Calculated properties

Compound & Space group & Functional & Compression modulus [GPa] \\
\hline
Ba2Ag & I4/mmm & HISS & 15 \\
ordered Hf$_{2}$Se$_{0.5}$S$_{0.5}$ & P-6m2, hexagonal & GGA-PBEsol & 135 \\
HfSn$_{2}$S$_{5}$Se & Cm, monoclinic & PET-MAD-S 1.6+D3(BJ) (machine-learned potential) & 37 \\
ordered Mg$_{1.5}$Cd$_{0.5}$Cu & P4/mmm, tetragonal & PET-OMAD-S (machine-learned potential) & 61 \\
CaLaGa$_{4}$ & Imm2, orthorhombic & GGA-PBEsol & 62 \\
KNa2Au3As2 & R-3m & PET-OMAD-S (machine-learned potential) & 33 \\
Sr$_{2}$AgZn & Amm2, orthorhombic & PET-OMAD-S (machine-learned potential) & 27 \\
Au2Cu3In & P-6m2 & SevenNet-l3i5 (machine-learned potential) & 112 \\
PbGe$_{3}$ & Cmcm, orthorhombic & GGA-PBEsol & 51 \\
InAl2NAs2 & P3m1 & GGA-PBEsol & 82 \\
Ca$_{2}$Zr$_{3}$O$_{8}$ & C2/m, monoclinic & SevenNet-0 (machine-learned potential) & 105 \\
Ca$_{2}$AlTaO$_{6}$ & Fm-3m, cubic & GGA-PBEsol & 190 \\